1. Li on Ti's site in amorphous TiSi, mean over sites: PBEsol on r2SCAN geometries (remark: not checked against measurements; a learned potential made the glass; sites were chosen for an easy hop of the host's atom) attractive interaction energy with a neighbouring Ti vacancy (negative if repulsive) -0.05 eV, energy barrier for hopping into an adjacent Ti vacancy 0.31 eV
2. sodium in place of an titanium atom in amorphous Ti38B25N37, averaged over sites: RPBE on r2SCAN geometries (remark: not checked against measurements; a learned potential made the glass; some hops don't start from their lowest state; only 1 site gave a value; sites were chosen for an easy hop of the host's atom) attractive interaction energy with a neighbouring Ti vacancy (negative if repulsive) 0.06 eV, energy barrier for hopping into an adjacent Ti vacancy 0.15 eV, activation energy of the vacancy hop relative to that of Ti itself (difference in barriers minus vacancy binding) -1.42 eV
3. bismuth in place of an titanium atom in amorphous Ti47N33O20, averaged over sites: PBEsol on r2SCAN geometries (remark: not checked against measurements; a learned potential made the glass; only 2 sites gave a value; sites were chosen for an easy hop of the host's atom) attractive interaction energy with a neighbouring Ti vacancy (negative if repulsive) 0.41 eV
4. Pt on Ti's site in amorphous TiB2, mean over sites: RPBE on r2SCAN geometries (remark: not checked against measurements; a learned potential made the glass; some hops differ from the host atom's; sites were chosen for an easy hop of the host's atom) attractive interaction energy with a neighbouring Ti vacancy (negative if repulsive) 0.11 eV, activation energy of the vacancy hop relative to that of Ti itself (difference in barriers minus vacancy binding) -0.94 eV